Calculated properties

Calculations on Ni substituting for Co in CoCu2Al2 (I4mm) (1 in 5) with HSE06 (remark: doubtful: it includes the strain energy of another functional's geometry) yield a substitution energy of -0.95 eV.
Calculations on Sr2InReO6 (P21/c) with HSE06 yield a net magnetic moment μ of 0.20 μ_B/atom.
Calculations on Cu substituting for Ni (site 1 of 3) in IrCo10Ni3 (P3m1) (11.1% Cu) with r2SCAN yield a density of states within about 0.4 eV of the Fermi energy of 0.823 states/eV per atom, a near-EF spin polarization of -63.54 %, a cell spin magnetic moment of 61.33 μB and a max. atomic spin moment ms of 2.067 μB.
Calculations on the (010) surface of NaBi2NbO6 (P21/c) (9.1 Å film) with HSE06 yield a theoretical lowest direct band-gap energy E_dir of 3.461 eV.
With r2SCAN, we obtain for Ti4Au4AlIn3 (Imm2) a θD from elastic constants of 276.2 K.
Calculations on TaCo2Al5 (100) (I4/mmm) (3.9 Å thick film) with HSE06 yield a density of states within about 0.2 eV of the Fermi energy of 0.330 states/eV per atom, a near-EF spin polarization of -32.48 % and a max. atomic spin moment ms of 1.772 μB.
Calculations on the (11-20) surface of BaCaAu2As2 (P-3m1) (11.1 Å film) with PBEsol yield an E_surf of 0.82 J/m².
With r²SCAN+rVV10, we obtain for HfMoZrSnSe8 (P-1) a ρ of 6.242 g/cm3, a ⟨dNN⟩ of 2.608 Å, an a-axis length of 7.138 Å, a cell parameter along the b axis of 7.185 Å, a unit cell dimension c of 7.455 Å and an average distance between Sn and its 6 nearest neighbours of 2.728 Å.
With LDA, we obtain for the neutral Si_Pt defect (site 4 of 4) in TiPt4Pd3Si8 (Pm) (32-site supercell) a density of states within about 0.4 eV of the Fermi energy of 0.400 states/eV per atom.
With PBEsol, we obtain for Mg4La4Zn3CdIn4 (P-43m) a bulk modulus B of 55 GPa.
Calculations on the Hf_Al defect in cubic aluminium nitride (F-43m) (3.7% Hf substitution) with r²SCAN+D3(BJ) (remark: doubtful) yield a cell spin magnetic moment of 0.333 μB and a max. atomic spin moment ms of 0.020 μB.
With HSE06, we obtain for the neutral V_O defect (next to 2 La and 2 Lu) in LaY2Lu3O9 (Cm) (supercell size: 30 atoms, reference: pure elements) an energy of formation of 6.63 eV.
Calculations on the Se_As defect (site 3 of 4) in InGa5N2As4 (Pm) (1 out of 8) with r²SCAN+rVV10 (remark: doubtful: it includes the strain energy of another functional's geometry) yield a substitution energy of -0.27 eV.
Calculations on MgHgZnS3 (010) (Imm2) (6.0 Å thick film) with PBEsol yield an electron affinity χ of 3.99 eV.
Calculations on vanadium replacing hafnium in hafnium dioxide (P42/nmc) (12.5% V substitution) with r2SCAN yield a theoretical energy of the lowest unoccupied state relative to the highest occupied state of 0.605 eV.
Calculations on double perovskite Ba2MgTeO6 with r2SCAN yield an a-axis length of 8.138 Å.
Calculations on the (010) surface of PdCo3SiGe3 (Cm) (3.6 Å film) with HSE06 (remark: doubtful: it includes the strain energy of another functional's geometry) yield an E_surf of 1.46 J/m².
With r2SCAN, we obtain for In3SbS6 (P21/m) a me* of 0.48 m₀.
With r2SCAN, we obtain for CaScCu2Ga2 (P-3m1) a theoretical band gap of 0.00 eV.
Calculations on Ca3Pt6PdB2 (C2/m) with r²SCAN+rVV10+SOC yield a density of states within about 0.4 eV of the Fermi energy of 0.258 states/eV per atom.
Calculations on SrMg2ScAu4 (R-3m) with HSE06 yield a density of states within about 0.4 eV of the Fermi energy of 0.432 states/eV per atom.
With HSE06+D3(BJ), we obtain for Hf2PtS4Se2 (P3m1) a formation enthalpy of -1.35 eV atom⁻¹.
Calculations on a (0001) film of MnIr2Al4 (around 13 Å in thickness, indices relative to the ordered structure's axes) with PBEsol yield a net magnetic moment μ of 0.45 μ_B/atom.
With r²SCAN+D3(BJ)-ATM, we obtain for the neutral V_Ba defect (site 1 of 3) in ordered BaSe0.25Te0.75 (Pmmm) (32-site supercell) (remark: doubtful: the moment doesn't fit the electron count, so bands are partly filled on this k-mesh) a cell spin magnetic moment of 1.048 μB and a max. atomic spin moment ms of 0.282 μB.
Calculations on a neutral Cu interstitial in FeTeO3F (P21/c) (48-atom cell) with PBEsol (remark: not the ground state) yield a cell spin magnetic moment of 39 μB and a max. atomic spin moment ms of 3.848 μB.
With HISS, we obtain for the (110) surface of Pt5Au (P4/mmm) (9.9 Å film) (remark: doubtful) a density of states within about 0.2 eV of the Fermi energy of 0.847 states/eV per atom.
Calculations on a neutral Zr-on-Ni antisite (4-fold site) in Zr4Ni7Ge6 (Im-3m) (34-atom cell) with r²SCAN+rVV10 yield a density of states within about 0.4 eV of the Fermi energy of 0.704 states/eV per atom.
With LDA, we obtain for the (100) surface of Mn3Ga2Al (Cmmm) (7.6 Å film) (remark: doubtful: it includes the strain energy of another functional's geometry) an E_surf of 2.37 J/m².
Calculations on the (100) surface of BaLaNiRuO6 (I-4) (8.3 Å film) with PBEsol yield a workfunction of 4.69 eV.
With r²SCAN+D3(BJ)-ATM, we obtain for Y8RuCu2 (110) (C2/m) (9.6 Å thick film) a density of states within about 0.2 eV of the Fermi energy of 1.115 states/eV per atom.
With HSE12, we obtain for W substituting for Ti (site 1 of 3) in Ti4Ni3 (R-3) (1 in 16) a density of states within about 0.4 eV of the Fermi energy of 0.538 states/eV per atom.
Calculations on Sc4Ru2PdGa (11-20) (R-3m) (4.5 Å thick film) with PBEsol yield an E_surf of 1.50 J/m².